First-principles data

LAK ΔSCF on r²SCAN geometries predicts that a Zn atom (neighbours O at 1.93, 1.99, 2.02 and 2.03 Å; nearest metal Zn at 3.03 Å; 2.16 Å from the defect) at an O vacancy (charge +2; the missing O was bonded to 2 Ga and 2 Zn; nearest metals Ga at 2.1 Å, Zn at 2.2 Å, Zn at 2.3 Å, Ga at 2.3 Å and In at 3.4 Å) in a-InGaZnO4 (cooling rate 3 K/ps) (remark: not checked against measurements; a learned potential made the glass; without the cell's charged background, about 0.2 eV higher per unit of positive charge) has a Zn 2p core-level shift (CLS) from the mean Zn binding energy in the pristine film of 0.26 eV.